Calculated properties

According to r2SCAN, BiIrO₄ [#14] (remark: without LO-TO splitting) has a highest zone-center phonon of 674 cm-1.

According to r²SCAN with spin–orbit coupling, p-type carriers in MgGeP₂ [#115] (remark: The undoped crystal's own electrons and holes change the coefficient by 10 μV/K or more up to 10¹⁸ per cm³ at 600 K and up to 10¹⁹ at 900 K, and the second set's often at heavier doping and lower temperature too. Those values, of which some even have their sign reversed, hang on the gap, and on giving electrons and holes the same relaxation time. r2SCAN usually makes a gap too narrow. HSE06 gives these bands a gap of 1.01 eV) has a highest power factor over relaxation time (300 K) of 49 ×10¹⁰ W/(m K² s), a highest power factor over relaxation time (600 K) of 96 ×10¹⁰ W/(m K² s) and a highest power factor over relaxation time (900 K) of 130 ×10¹⁰ W/(m K² s).